DFT results

When BiMg4N6P (Cm) is calculated with PBEsol, the formation energy is -0.55 eV per atom.

We ran r2SCAN on FrBiF6 (R-3) (remark: doubtful: two programs disagree under PBEsol) and found that its volume is 19.7 Å³ per atom.

When Mg2ScSn (P4/mmm) (at a pressure of 4 GPa) is calculated with BEEF-vdW, the computed band gap is 0.00 eV.

When AsAu2S4Sb (P1) (-2% biaxial strain parallel to (010)) is calculated with r2SCAN, the longest distance from S to its first shell of neighbours is 2.759 Å and the strain normal to the (010) plane is 1.766 %.